DFT results

the 180° domain wall on (010) in polar orthorhombic (Pca21) Hf0.5Zr0.5O2, with the tetragonal pattern kept and the polar layers in register, cations ordered in planes that alternate along c, at +1% biaxial strain across the polar axis by LDA on r2SCAN+rVV10 geometries (remark: not checked against measurements; may be far too low, as this method favours a form midway through the step) -> barrier for the whole wall to move one step, with oxygen staying in its cation tetrahedron 43.2 mJ/m²